Simulation summary

Q: What does transition-state theory on r²SCAN+rVV10 give for the reaction Ru(tmm)(CO)3 → Ru(tmm)(CO)2* + CO (Ru(tmm)(CO)3 = tricarbonyl(trimethylenemethane)ruthenium) on β-Si3N4(0001) (surface groups per nm²: 6.0 Si-H, 6.0 NH) (1.50 nm² supercell, gas pressure 10 Pa) (remark: this method missed its lab check on sticking probabilities; from a constrained structure, not a true saddle; with estimated vibrations)?
A: The Arrhenius activation energy of the reaction from the adsorbed state (250 °C) is 1.66 eV, the log10 of the prefactor of the reaction from the adsorbed state in s⁻¹ (250 °C) is 11.3, the log10 of the rate constant of the reaction from the adsorbed state in s⁻¹ (250 °C) is -4.6 and the log10 of the reaction probability per collision (250 °C) is -17.5.

Q: What does rev-vdW-DF2//r²SCAN+rVV10 give for the reaction N-H* + MoCl5 → N-MoCl4* + HCl on aminated m-HfO2(001) with 3.8 bridging NH2/nm² and 3.8 bridging OH/nm² (lateral cell area: 1.06 nm²) (remark: r2SCAN+rVV10 missed its lab check on barriers; other bonds change too; the slab has a lower form)?
A: The transition-state energy (relative to the separated reactants) is -0.63 eV.